DFT results

V₂MgF₆ in C2/m was studied in HSE06+D3(BJ) (remark: not the ground state), where its volume equals 12.2 Å³/atom.
Within r²SCAN, ZnNi₂FeN in P4/mmm is found to have a lowest optical phonon at the zone centre (negative if imaginary) of 140.8 cm⁻¹.
Within HSE, Cu₃PtRh₂ in Amm2 is found to have a density of states within about 0.2 eV of the Fermi level of 0.748 states/eV per atom, a shear modulus (Hill average) of 67.48 GPa, a Young's modulus (Hill average) of 181.3 GPa, a Poisson's ratio (Hill average) of 0.343, a longitudinal speed of sound in a polycrystal of 4.761 km/s and a transverse speed of sound in a polycrystal of 2.326 km/s.
InCuAg in I4mm (-3% biaxial strain in the (100) plane) was studied in r²SCAN, where its lowest optical phonon at the zone centre (negative if imaginary) equals 101.6 cm⁻¹.
LiSbS in P2₁/m was studied in DFT-LDA, where its volume equals 22.2 Å³/atom.
Within SevenNet-0 (machine-learned potential), MgAl2SeS2Te in P1 is found to have a bulk modulus of 35 GPa.
Fe3Mo3Ge2 in R32 was studied in HSE, where its magnetic moment equals 1.12 μB/atom.
PdPt2Sb2 in R-3m was studied in GGA-PBEsol, where its bulk modulus equals 144 GPa.
InAuAg₂ in R3m (on the lattice of Ag2ZnIn) was studied in HSEsol, where its density of states within about 0.2 eV of the Fermi level equals 0.263 states/eV per atom.
Within MACE-MPA-0 (machine-learned potential), Al₃Cu₂Mg in P4/mmm (remark: doubtful: it relaxed to a cell whose proportions differ from the given one's by over 8%) is found to have a lowest optical phonon at the zone centre (negative if imaginary) of 79.27 cm⁻¹.
RbIBr in C2/m was studied in MACE-MPA-0 (machine-learned potential), where its shear modulus (Hill average) equals 3.51 GPa, its Young's modulus (Hill average) equals 9.11 GPa, its highest zone-centre vibration of the computed cell equals 187.6 cm⁻¹, its Poisson's ratio (Hill average) equals 0.299, its longitudinal speed of sound in a polycrystal equals 1.933 km/s and its transverse speed of sound in a polycrystal equals 1.035 km/s.
NbBaP₂O₈ in C2/m (+2.25% uniaxial strain along [100]) was studied in MACE-MPA-0 (machine-learned potential) (remark: without LO-TO splitting), where its highest zone-center phonon equals 1107 cm-1.
Within SG4, La₅C in R3̄m is found to have a density of states within about 0.2 eV of the Fermi level of 1.094 states/eV per atom.
ordered PbS₀.₂Te₀.₈ in C2/m was studied in GGA-PBEsol, where its elastic Debye temperature equals 189.5 K.
Within r2SCAN+SOC, Sn₈AuAg in C222 is found to have a density of states within about 0.4 eV of the Fermi level of 0.421 states/eV per atom.
Within HSE, AuBaSi in P6̄m2 is found to have a density of states within about 0.2 eV of the Fermi level of 0.576 states/eV per atom and a mean Fermi velocity of 5.170 10⁵ m/s.
Within r²SCAN, BaTeI in Immm is found to have a hole mass (harmonic mean over directions) of 1.324 m_e.
Within rVV10, CuCN in R3m is found to have a lowest optical phonon at the zone centre (negative if imaginary) of 184.4 cm⁻¹.
Zn₂CdMgTeSe₃ in Cm was studied in GGA-PBEsol (remark: doubtful), where its mean electronic relative permittivity equals 7.120 and its long-wavelength refractive index (mean over directions) equals 2.668.
Within vdW-DF3-opt2, GaAl5 in P-3m1 is found to have a formation energy of 0.01 eV/atom.
Hf₂GeN in P6₃/mmc (+2.4% biaxial strain in the (0001) plane) was studied in HSE, where its lowest optical phonon at the zone centre (negative if imaginary) equals 65.48 cm⁻¹.
Within Stillinger-Weber (force field), Hg₅CdTe₆ in P3m1 (-0.8% uniaxial strain along [0001]) is found to have a volume of 33.6 Å³/atom.
Within rVV10, WNbS₃Se in P3m1 is found to have a density of 6.263 g/cm³, a mean distance to the nearest neighbour of 2.494 Å, a lattice constant a of 3.329 Å, a lattice constant c of 12.48 Å and a mean distance from the W site to its 6 nearest neighbours of 2.515 Å.
Within PET-MAD-S 1.6 (machine-learned potential), HgBeS₂ in P4̄m2 is found to have a volume of 19.5 Å³/atom.
Pb₅SSe₂Te₂ in R3m was studied in GGA-PBEsol, where its lowest optical phonon at the zone centre (negative if imaginary) equals 30.18 cm⁻¹.
Within SG4, TaV₃N in Pm3̄m is found to have a theoretical band gap of 0.00 eV.
Within GGA-PBEsol, AlIrTaLi in F4̄3m is found to have a formation energy of -0.65 eV/atom.
Within r²SCAN, Ga₂AlPAs₂ in I4̄m2 (+3% uniaxial strain along [100]) is found to have an energy relative to the unstrained cell of 7.567 meV/atom and a uniaxial stress, positive in tension of 3.607 GPa.
Within GGA-PBEsol, AuLaSi in P6₃mc is found to have a resistivity at 300 K of 68.8 μΩ cm.
NbRb₂SeBrCl₄ in I4mm was studied in PET-MAD-S 1.6 (machine-learned potential), where its volume equals 29.9 Å³/atom.
Within GGA-PBEsol, PdRuP in F4̄3m is found to have a volume of 14.1 Å³/atom.
Within PBEsol+DMFT, SnAu₂Pd₃ in P2/m is found to have a theoretical band gap of 0.00 eV.